First-principles data

* GeSe2, 2D form: PBE+D3 (remark: doubtful) density of states within about 0.2 eV of the Fermi level 0.281 states/eV per atom
* GaAl2Sb3 (space group Imm2), uniaxial strain ∥ [010]: +1%: HSE06@PBE calculated smallest direct gap 1.249 eV
* CoNi2Cu2 (space group R3m): EAM (force field) shear modulus (Hill average) 72.14 GPa, Young's modulus (Hill average) 186.4 GPa, elastic constant C11 272.6 GPa, elastic constant C12 102.5 GPa, elastic constant C13 77.55 GPa, elastic constant C33 285.8 GPa
* Ba2RuTaO6 (space group P4/mmm): PBE volume 13.6 Å³/atom
* CaCdAsI (space group Pmm2): PBEsol (remark: doubtful: it includes the strain energy of another functional's geometry) formation energy -0.72 eV/atom
* Al3AgSn (space group Cm), at 2.5 GPa: PBEsol lattice constant a 5.164 Å, lattice constant b 3.027 Å, lattice constant c 11.58 Å, density 5.677 g/cm³, mean distance to the nearest neighbour 2.787 Å, shortest distance from Al to its first shell of neighbours 2.703 Å
* Ga3AlP4 (space group P-4m2): LDA volume 19.8 Å³/atom
* CoVSi2 (space group P4/mmm): PET-OMat-S (machine-learned potential) formation energy -0.34 eV/atom